Simulation summary

[HSE06] alpha-quartz SiO2 in P3221, interstitial C, net spin 0 μB at charge 0 and 1 μB at charge -1 (remark: one vibration describes it poorly; such values missed their lab check): HR factor, q = 0, starting at the q = -1 geometry = 81, accepting-mode phonon energy ħΩ for charge state 0, along the 0/-1 configuration coordinate = 24 meV, HR factor, q = -1, starting at the q = 0 geometry = 40, accepting-mode phonon energy ħΩ for charge state -1, along the 0/-1 configuration coordinate = 36 meV, emission bandwidth at 0 K for hole capture by a center of charge -1 = 0.62 eV
[HISS] beta-silicon nitride in P6_3/m, hexagonal, interstitial carbon (C_i), total magnetic moment 1 μB for q = +1 and 2 μB for q = 0, metastable configuration at q = 0 (remark: one vibration describes it poorly; such values missed their lab check): HR factor, q = +1, starting at the q = 0 geometry = 17, accepting-mode phonon energy ħΩ for charge state +1, along the +1/0 configuration coordinate = 86 meV, accepting-mode phonon energy ħΩ for charge state 0, along the +1/0 configuration coordinate = 47 meV
[DD-r2SCAN] diamond cubic silicon, interstitial gold (Au_i), total magnetic moment 0 μB for q = +1 and 1 μB for q = 0 (remark: one charge is never the lowest (negative U); one vibration describes it poorly; such values missed their lab check): HR factor, q = +1, starting at the q = 0 geometry = 31, accepting-mode phonon energy ħΩ for charge state +1, along the +1/0 configuration coordinate = 6 meV, accepting-mode phonon energy ħΩ for charge state 0, along the +1/0 configuration coordinate = 8 meV
[HISS] m-hafnium oxide, interstitial nitrogen (N_i), total magnetic moment 0 μB for q = +1 and 1 μB for q = 0, metastable configuration at q = +1 (remark: a lower electronic state was found; one vibration describes it poorly; such values missed their lab check): HR factor, q = +1, starting at the q = 0 geometry = 49, accepting-mode phonon energy ħΩ for charge state +1, along the +1/0 configuration coordinate = 46 meV, accepting-mode phonon energy ħΩ for charge state 0, along the +1/0 configuration coordinate = 33 meV